At the r²SCAN+rVV10 level, the etch step (*O)Si(OH)3 + H2O(g) → *OH + Si(OH)4(g) (H2O breaking the last Si-O back bond; once the site has reacted with 2 H2O) on α-SiO2 (quartz) (10-10) with 7.6 vicinal Si–OH per nm² (computational cell spanning 1.31 nm² in the surface plane) (remark: this method missed its lab check on barriers) shows a ΔE‡ relative to the adsorbed reactants of 1.44 eV, a barrier height relative to the separated reactants of 0.63 eV, a transition-state energy relative to the adsorbed products of 0.91 eV and an effective activation energy E_a,eff (largest rise from any state to any subsequent state, desorption included) of 1.60 eV.